First-principles data

| formula | symmetry | system | method | remark | result |
|---|---|---|---|---|---|
| MnCoNiMg | F-43m, cubic | - | MS-PBEl | - | density of states within about 0.2 eV of the Fermi level 0.772 states/eV per atom; mean Fermi velocity 2.418 10⁵ m/s; spin polarisation near the Fermi level -18.70 %; largest spin moment on one atom 3.335 μB |
| HfMo₂CN₂ | I4mm, tetragonal | - | DFT (PBEsol) | - | density of states within about 0.2 eV of the Fermi level 0.415 states/eV per atom; Drude plasma energy (mean over directions) 5.721 eV; Drude plasma energy (in the basal plane) 6.928 eV; Drude plasma energy (along c) 1.483 eV; resistivity times mean free path, ρλ (mean over directions) 8.641 10⁻¹⁶ Ω m²; resistivity times mean free path, ρλ (in the basal plane) 5.931 10⁻¹⁶ Ω m² |
| CdSnAsSb | R3m, rhombohedral | fixed ZnSnAsSb cell | r2SCAN meta-GGA | - | density of states within about 0.2 eV of the Fermi level 0.038 states/eV per atom |
| Mo2SnN | P63/mmc | - | HSE06 hybrid DFT | - | density of states within about 0.2 eV of the Fermi level 0.560 states/eV per atom |
| ZrPd2Zn | I4/mmm | - | HISS | - | density of states within about 0.2 eV of the Fermi level 0.299 states/eV per atom; mean Fermi velocity 2.910 10⁵ m/s |
| HfZrCo₂Zn | Imm2, orthorhombic | uniaxially strained by +1.5% along [010] | HSE12s | - | density of states within about 0.2 eV of the Fermi level 0.574 states/eV per atom; energy relative to the unstrained cell 2.118 meV/atom; uniaxial stress, positive in tension 2.956 GPa |
| RbLiZnF₆ | P312, trigonal | - | HSE06 hybrid DFT | doubtful: a missing or small moment may come from starting with too little spin, or none | density of states within about 0.2 eV of the Fermi level 0.855 states/eV per atom |
| CrAg₅ | Cmmm, orthorhombic | - | DFT-LDA | - | density of states within about 0.2 eV of the Fermi level 0.399 states/eV per atom; spin polarisation near the Fermi level -7.62 %; largest spin moment on one atom 3.545 μB |